Calculated properties

SOGGA gives AgZn₅ (F-43m, cubic) a theoretical band-gap energy of 0.00 eV.
PBEsol predicts that Hf₃IrPdIn₃ (P-6, hexagonal) (biaxially strained by +2% in the (11-20) plane) (remark: doubtful) has a strain energy per atom of 9.293 meV per atom.
rVV10 gives Ge₂Sn₃C₃ (Pm, monoclinic) (uniaxial [100] strain of -0.75%) a density of electronic states g(E) within roughly 0.2 eV on either side of the Fermi level of 0.059 states/eV per atom.
r2SCAN predicts that CsNaMgPb (Ama2, orthorhombic) (uniaxial [001] strain of +0.75%) has a longest center-to-vertex distance in the Pb coordination polyhedron of 2.830 Å.
rev-vdW-DF2 predicts that NbWC2 (Pmm2) (+3% uniaxial strain along [100]) has a density of electronic states g(E) within roughly 0.4 eV on either side of the Fermi level of 0.548 states/eV per atom.
GW (G0W0@PBE) gives ordered Cs₀.₅Rb₀.₅H (P4/mmm, tetragonal) ((110) in-plane biaxial strain of +2.4%, no out-of-plane cell relaxation) a theoretical lowest direct bandgap of 4.832 eV.
WC gives La₂NiGa₁₀ (I4/mmm, tetragonal) (biaxially strained by +3% in the (100) plane) a density of electronic states g(E) within roughly 0.4 eV on either side of the Fermi level of 0.296 states/eV per atom.
mBEEF predicts that CAl4Cl6O (R3m) (remark: doubtful) has a harmonic mean of the directional hole effective masses of 1.615 mₑ.